DFT results

We ran r2SCAN ΔSCF on r2SCAN+rVV10 geometries on a C atom (in a molecule with no bond to the surface; bonded to 2 H and 2 C; one of 2 alike) of intact adsorbed BuOH on α-cristobalite SiO2(101) with 4.9 single silanols per nm² (coverage 0.61 per nm²) (remark: its lab check passed, but had no case like this) and found that its core-level C 1s binding energy (from the vacuum level of the adsorbate-free surface, calibrated to one measured line) is 290.26 eV.
When a Ga-for-Ge substitution (GaGe) in rutile germanium dioxide is calculated with HSE06 hybrid DFT (remark: the host's gap may be too narrow; not checked against measurements), the transition level above valence band (0/-1) is 0.23 eV and the transition level below conduction band (0/-1) is 3.57 eV.
We ran RPBE//rev-vdW-DF2 on the bond-breaking step that turns adsorbed SiClI₂ into adsorbed SiClI plus iodine adatom on Ni/Si-terminated NiSi(111) (remark: not checked against measurements; the surface itself rearranges; a bond is so stretched that an adsorbate may be little more than its pieces) and found that its reaction energy (each species adsorbed separately) is -0.73 eV.
When the N₂ interstitial in amorphous InGaZnO₄ (adjacent to a void, where the charge 0 state is an N₂ molecule with no metal bound to either N, Fermi energy at the conduction band edge, relative to gaseous N₂) is calculated with DD-PBE0 (remark: a learned potential made the glass; not checked against measurements; without dispersion; one site in one model; includes a lasting rearrangement of the glass), the formation energy (charge 0) is 1.33 eV.
When a Ga atom (neighbours O at 1.86, 1.90 and 1.99 Å; H at 1.57 Å; nearest metal Ga at 3.06 Å; 1.57 Å from the defect) at an O vacancy holding two H (charge 0; as two H on metals; the missing O was bonded to 3 Ga; nearest metals Ga at 1.6 Å, Ga at 2.2 Å, Ga at 3.1 Å, Zn at 3.2 Å and Ga at 3.3 Å) in amorphous gallium-zinc oxide (2:1 Ga:Zn) is calculated with HSE06 ΔSCF on r2SCAN geometries (remark: not checked against measurements; a learned potential made the glass), the core-level Ga 2p binding-energy shift (relative to its element's mean in the defect-free film) is 0.06 eV.
We ran DD-r2SCAN on a Re-for-Ga substitution (ReGa) in zinc-blende gallium arsenide (total magnetic moment 1 μB for q = +1 and 0 μB for q = 0) and found that its mass-weighted displacement ΔQ between the charge states (+1/0) is 1.01 amu^½ Å and its largest displacement of an atom between the charge states (+1/0) is 0.04 Å.
When the S–N complex (SO–NO) in wurtzite zinc oxide (charge -1, atom: S with 4 Zn at 2.22 to 2.27 Å, part of the defect) is calculated with PBEsol ΔSCF on r2SCAN geometries (remark: such values missed their lab check, which had only other elements), the core-level S 2p binding-energy shift (relative to S on O's site at charge 0) is -0.45 eV.
We ran r2SCAN meta-GGA on a Zn atom (bonded to 4 O at 1.93 to 2.01 Å) (the higher in coupling of 2 such) in amorphous mixed oxide of indium, gallium and zinc in the atomic proportions 5:1:6 (pristine, quenched model 1) (remark: such values missed their lab check; a learned potential made the glass) and found that its quadrupole coupling C_Q of ⁶⁷Zn is 26.9 MHz and its field-gradient asymmetry η is 0.61.
We ran ωB97M-V without VV10//ωB97X-D3(BJ) on gaseous NbMe4 (name: tetramethylniobium) and found that its dipole moment is 0.00 D.
We ran transition-state theory on RPBE//r2SCAN+rVV10 on the reaction SnCl2(g) + H* → SnHCl2* (insertion in a surface bond) at a surface Si atom on (2×1) phase of H-capped Si(001) (simulation cell of area 2.36 nm²) (remark: not checked against measurements) and found that its log10 of the rate of crossing the barrier in s⁻¹ (from the gas at 1 Torr, per free site, 400 °C) is -11.6, its log10 of the rate of crossing the barrier in s⁻¹ (from the gas at 1 Torr, per free site, 600 °C) is -8.5, its log10 of the rate of crossing the barrier in s⁻¹ (from the gas at 1 Torr, per free site, 800 °C) is -6.5 and its log10 of the rate of crossing the barrier in s⁻¹ (from the gas at 1 Torr, per free site, 1000 °C) is -5.2.
When Ru on Mo's site at the 1/2⟨111⟩ screw dislocation in Mo (Im-3m) (Burgers vector 1/2⟨111⟩, line along ⟨111⟩, one defect per 8.1 Å of line) is calculated with r2SCAN on PBEsol geometries (remark: this method missed its lab check in other metals), the binding energy to the dislocation (positive if they attract) is 0.55 eV.
When SiCl₂ adspecies on the Si termination of NiSi₂(111) is calculated with detailed balance with unit sticking on rev-vdW-DF2 (remark: this method missed its lab check on binding energies), the log10 of the desorption rate constant in s⁻¹ (200 °C) is -0.9, the log10 of the desorption rate constant in s⁻¹ (300 °C) is 2.1 and the log10 of the desorption rate constant in s⁻¹ (400 °C) is 4.2.
We ran r2SCAN ΔSCF on r2SCAN+rVV10 geometries on an F atom (bonded to 3 Ru of the surface; one of 2 alike) of reacted XeF2 (split into Xe (on Ru) and 2 × F (on Ru)) on bare Ru(0001) (coverage 0.99 per nm²) (remark: not checked against measurements; other products may be lower) and found that its core-level F 1s binding-energy shift (relative to F bonded to Xe in gaseous XeF2, after adding the adsorbate-free surface's work function) is -3.14 eV, its initial-state part of the F 1s shift (relative to F bonded to Xe in gaseous XeF2, after adding the adsorbate-free surface's work function) is 0.12 eV and its final-state (screening) part of the F 1s shift (relative to F bonded to Xe in gaseous XeF2, after adding the adsorbate-free surface's work function) is -3.26 eV.
We ran rev-vdW-DF2 on cyclo[CH2CHCHCHCHCH] adsorbed on Cu(111) (remark: this method missed its lab check) and found that its formation energy (against CH4(g) and H2(g)) is 6.09 eV.
When an O atom (neighbours Ga at 1.80 Å (which has 3 O), Ga at 1.85 Å (5 O), Zn at 2.07 Å (5 O); 3.24 Å from the defect) at an O vacancy holding one H (charge 0; as H on metal; the missing O was bonded to 3 Ga; nearest metals Ga at 1.5 Å, Ga at 1.8 Å, Ga at 2.1 Å, Ga at 3.2 Å and Ga at 3.7 Å) in amorphous gallium-zinc oxide (5:1 Ga:Zn) is calculated with HSE06 on r2SCAN geometries (remark: not checked against measurements; a learned potential made the glass; this form is never the stable one in HSE06), the isotropic ¹⁷O hyperfine coupling is -25.6 MHz, the principal ¹⁷O hyperfine value (smallest in size) is -14.7 MHz, the principal ¹⁷O hyperfine value (middle in size) is -15.4 MHz and the principal ¹⁷O hyperfine value (largest in size) is -46.6 MHz.
When a neutral P atom on Ge's site in chlorine-passivated germanium (001) surface with 2×1 periodicity (surface supercell of 1.28 nm²) is calculated with r2SCAN+rVV10, the mean length of the P atom's bonds to the host (in the sixth atomic layer) is 2.42 Å, the mean length of the P atom's bonds to the host (in the ninth atomic layer) is 2.42 Å and the mean length of the P atom's bonds to the host (in the top atomic layer, without that site's Cl) is 2.39 Å.